DFT results

single oxygen vacancy near the interface between (100)-oriented orthorhombic HfO2 and the amorphous SiO2 beneath it, within a-SiO2, 2.1 Å beyond interface 2, first shell of 2 Si; HISS (remark: one site in one model; shallow levels aren't counted); stable charge state with the Fermi level at the VBM of orthorhombic HfO2 2 e; most stable charge state for EF at the conduction band minimum of orthorhombic HfO2 0.00 e
single oxygen vacancy near the interface between (100)-oriented orthorhombic HfO2 and the amorphous Al2O3 beneath it, 1.0 Å deep in the a-Al2O3 layer measured from interface 2, bonded to 2 Al and 1 Hf; DFT-HSE06 (remark: one site in one model; shallow levels aren't counted; a lower structure may be missing); stable charge state with the Fermi level at the VBM of orthorhombic HfO2 2 e; most stable charge state for EF at the conduction band minimum of orthorhombic HfO2 0.00 e